According to DD-r2SCAN, substitutional rhenium on the indium site in indium phosphide (InP) (M<sub>tot</sub> = 2 μ_B at q = +2, M<sub>tot</sub> = 1 μ_B at q = +1) (remark: such barriers missed their lab check, and real ones can be far lower) has a classical capture barrier from the configuration-coordinate curves (hole capture at charge +1) of 0.09 eV and a Marcus capture barrier (hole capture at charge +1) of 0.08 eV. According to DD-PBE0 on HSE06 geometries, the complex formed by substitutional aluminum on the gallium site and substitutional boron on the gallium site in gallium nitride (GaN) (charge +1, spin 1/2, about Cs symmetry, nucleus: Ga with 4 N at 1.93 to 2.05 Å, 5.23 Å from the atom with the most spin, mean of 2 alike) (remark: the isotropic part lacks core polarization) has an isotropic ⁶⁹Ga hyperfine coupling a of -7.59 MHz and an axial ⁶⁹Ga hyperfine coupling b (A∥ = a + 2b) of 1.01 MHz. At the r2SCAN+rVV10 level, the band of the O-H stretch of OH bonded to Si (one mode per cell) at the reacting site after the step Si-O-H* + HfCl4 → Si-O-HfCl3* + HCl (earlier: SiCl4 binds at O-H and loses Cl as HCl, then H2O replaces the grafted group's Cl with OH, releasing HCl (three times)) on (101)-oriented alpha-cristobalite SiO<sub>2</sub> with 4.9 Q3 Si-OH surface sites per nm² (1.6 nm² surface cell) (remark: the product may have lower forms) shows a mean length of the stretching bonds of 0.959 Å and a Cartesian force constant between the bond's two atoms (along the bond) of 51.1 eV/Å². At the PBEsol ΔSCF on r2SCAN geometries level, Cl on S's site in zinc-blende ZnS [F-43m] (charge +1, atom: Zn with 3 S at 2.28 to 2.29 Å and 1 Cl at 2.57 Å, 2.6 Å from the defect) (remark: such values missed their lab check, which had only other elements) shows a core-level Zn 2p binding-energy shift (relative to the perfect crystal) of 0.72 eV. According to r2SCAN+rVV10//rev-vdW-DF2, hydrogen loss from adsorbed CH<sub>3</sub>OH (CH<sub>3</sub>OH* → CH<sub>2</sub>OH* + H*) on the Rh(111) slab carrying 1.9 preadsorbed C5H4Me groups per nm² (supercell area of 1.57 nm²) (remark: the same calculation in rev-vdW-DF2 missed its lab check on clean surfaces' barriers; any barrier to entering the layer is left out; the slab's lower magnetic state isn't used) has an energy of the transition state relative to the gas-phase reactant of -0.03 eV. At the RPBE on r2SCAN geometries level, substitutional manganese on the osmium site in AlOs [Pm-3m] (remark: not checked against measurements) shows a solution energy (against bulk Mn and bulk Os) of -0.06 eV. At the HSE06 ΔSCF on r2SCAN+rVV10 geometries level, an O atom (bonded to H and C; donating an H bond to O) of intact adsorbed HCOOH on hydroxylated m-HfO<sub>2</sub>(-111) with 2.3 terminal OH, 2.3 bridging OH and 2.3 H<sub>2</sub>O per nm² (areal coverage of 0.76 per square nanometer) (remark: its lab check passed, but had no case like this; at best metastable, as a reacted form is lower) shows a core-level O 1s binding energy (from the vacuum level of the adsorbate-free surface, calibrated to one measured line) of 538.20 eV and a core-level O 1s binding-energy shift (relative to the substrate's own line) of 3.48 eV. According to TASK on r2SCAN geometries, cubic ZnS (F-43m) with Br on 3.12% of the S sites (8.0×10²⁰ cm⁻³) (periodic array of neutral dopants, at the undoped r2SCAN lattice, no spin-orbit coupling) (remark: not checked against measurements; the Fermi level is uncertain; the sampled k-points may miss some valleys) has a Fermi level above the conduction band edge of 0.851 eV. At the DFT (r2SCAN) level, wurtzite CdS (P63mc) with Al on 2.78% of the Cd sites (5.5×10²⁰ cm⁻³) (periodic array of neutral dopants, at the undoped r2SCAN+rVV10 lattice) (remark: the same calculation in HSE06 missed its lab check) shows a change from spin-orbit coupling in the optical effective mass (undoped host with as many electrons in rigid bands) of 0.0 %. At the G0W0@ωB97X-D3(BJ)//ωB97X-D3(BJ) level, gaseous CoF2(NH2) (name: amidodifluorocobalt) (remark: not checked against measurements) shows a binding energy of occupied level 7 (counted from the highest, with levels of like energy grouped) of 13.7 eV, a binding energy of occupied level 8 (counted from the highest, with levels of like energy grouped) of 13.8 eV, a binding energy of occupied level 9 (counted from the highest, with levels of like energy grouped) of 14.1 eV, a binding energy of occupied level 10 (counted from the highest, with levels of like energy grouped) of 14.2 eV, a binding energy of occupied level 11 (counted from the highest, with levels of like energy grouped) of 14.6 eV and a binding energy of occupied level 12 (counted from the highest, with levels of like energy grouped) of 14.9 eV. At the DD-PBE0 on HSE06 geometries level, the complex formed by substitutional scandium on the silicon site and a missing carbon atom in 4H-silicon carbide (4H polytype, charge 0, spin 1/2, on the hexagonal site of C and the quasi-cubic site of Si, about Cs symmetry, nucleus: Si with 4 C at 1.88 to 1.89 Å, 3.01 Å from the atom with the most spin, mean of 2 alike) shows a net spin on the atom (in its Voronoi cell) of 0.012 electrons. At the HSE06 on r2SCAN geometries level, an O atom (of a hydroxyl; neighbours Zn at 1.96 Å (which has 4 O), Zn at 2.01 Å (4 O), In at 2.28 Å (6 O); H at 0.981 Å; 0.98 Å from the defect) at interstitial H (charge +1; as a hydroxyl; nearest metals Zn at 2.5 Å, Zn at 2.5 Å, Ga at 2.5 Å, In at 2.7 Å and In at 3.2 Å) in In-Ga-Zn oxide (amorphous, 2:1:2 metal atomic ratio) (remark: such values missed their lab check; a learned potential made the glass) shows a quadrupole coupling C_Q of ¹⁷O of -5.66 MHz and a field-gradient asymmetry η of 0.23.